Computed values

Formula	Space group	System	Theory	Remark	Result
ordered Sn0.5Ge3.5C	I-4m2, #119	(100)-oriented surface, d_slab = 3.7 Å	DFT-PBEsol	doubtful	average DOS within approximately ±0.2 eV of the Fermi level 0.263 states/eV per atom
Hf4MoPd	P4/mmm, #123	-	HSEsol	-	average DOS within approximately ±0.2 eV of the Fermi level 1.039 states/eV per atom
Y4AuCu2Zn	R-3m, #166	(10-10)-oriented surface, d_slab = 4.3 Å	r²SCAN+SOC	-	average DOS within approximately ±0.2 eV of the Fermi level 1.092 states/eV per atom
B2 USb	-	(110)-oriented surface, d_slab = 13.0 Å	MGGAC	-	average DOS within approximately ±0.2 eV of the Fermi level 0.637 states/eV per atom; spin polarization near the Fermi level 69.03 %; maximum local spin moment 2.910 Bohr magnetons
Ir2RhCo3	P3m1, #156	(11-20)-oriented surface, d_slab = 5.3 Å	vdW-DF-C09	-	average DOS within approximately ±0.2 eV of the Fermi level 1.419 states/eV per atom; spin polarization near the Fermi level -22.50 %; maximum local spin moment 1.863 Bohr magnetons
Sc5Ni4Zn	P4/mmm	(110) surface, 8.9 Å film	DFT-PBEsol	-	average DOS within approximately ±0.2 eV of the Fermi level 0.777 states/eV per atom
Sc6In2N	Fm-3m, #225	-	r²SCAN+SOC	-	average DOS within approximately ±0.2 eV of the Fermi level 0.975 states/eV per atom
Ti4InSiC2	P-6m2, #187	(11-20)-oriented surface, d_slab = 6.1 Å	DFT-HSE06	-	average DOS within approximately ±0.2 eV of the Fermi level 0.405 states/eV per atom
MnPtCuAl	F-43m, #216	(110)-oriented surface, d_slab = 10.6 Å	DFT-HSE06	-	average DOS within approximately ±0.2 eV of the Fermi level 0.326 states/eV per atom; spin polarization near the Fermi level -11.75 %; maximum local spin moment 4.422 Bohr magnetons
MgMo4Ir5	P4/mmm, #123	(110)-oriented surface, d_slab = 3.9 Å	DFT-HSE06	-	average DOS within approximately ±0.2 eV of the Fermi level 0.697 states/eV per atom
TiNbSb	I4mm, #107	(100)-oriented surface, d_slab = 7.0 Å	DFT-r2SCAN	-	average DOS within approximately ±0.2 eV of the Fermi level 1.179 states/eV per atom
TaNi2Al	Fm-3m	(110) surface, 8.4 Å film	DFT (LDA)	-	average DOS within approximately ±0.2 eV of the Fermi level 0.754 states/eV per atom
In2GaTe3	I4/mmm, #139	-	SCAN+rVV10	-	average DOS within approximately ±0.2 eV of the Fermi level 0.431 states/eV per atom
BaPdGe	P213, #198	(110)-oriented surface, d_slab = 14.3 Å	rev-vdW-DF2	-	average DOS within approximately ±0.2 eV of the Fermi level 0.408 states/eV per atom
Ir3Cu4Al3	P2/m, #10	(100)-oriented surface, d_slab = 11.3 Å	DFT-PBEsol	-	average DOS within approximately ±0.2 eV of the Fermi level 0.459 states/eV per atom
SrCuGe	P63/mmc, #194	-	DFT-PBEsol	-	average DOS within approximately ±0.2 eV of the Fermi level 0.823 states/eV per atom
HfPTe	Immm, #71	-	DFT-HSE06	-	average DOS within approximately ±0.2 eV of the Fermi level 0.067 states/eV per atom
VSn2	I4/mcm, #140	(101)-oriented surface, d_slab = 6.2 Å	DFT-r2SCAN	-	average DOS within approximately ±0.2 eV of the Fermi level 0.423 states/eV per atom; spin polarization near the Fermi level 60.79 %; maximum local spin moment 1.683 Bohr magnetons
Mg2LaAs2	P-3m1, #164	(11-20)-oriented surface, d_slab = 10.9 Å	MS0	-	average DOS within approximately ±0.2 eV of the Fermi level 0.374 states/eV per atom
Sc3ZnAl3Si2	P-62m	-	WC	-	average DOS within approximately ±0.2 eV of the Fermi level 0.534 states/eV per atom
Ni3Si	I4/mmm, #139	(100)-oriented surface, d_slab = 3.5 Å	DFT-PBEsol	-	average DOS within approximately ±0.2 eV of the Fermi level 0.917 states/eV per atom
Mg2ZrRh	I4/mmm	(100) surface, 6.4 Å film	HISS	-	average DOS within approximately ±0.2 eV of the Fermi level 0.788 states/eV per atom
Nb2Co3Zn2	R-3m	(10-11) surface, 10.7 Å film	DFT-r2SCAN	-	average DOS within approximately ±0.2 eV of the Fermi level 0.496 states/eV per atom; spin polarization near the Fermi level 16.81 %; maximum local spin moment 1.520 Bohr magnetons
HfAgGe2	P4/nmm	(100) surface, 7.7 Å film	TASK	-	average DOS within approximately ±0.2 eV of the Fermi level 0.434 states/eV per atom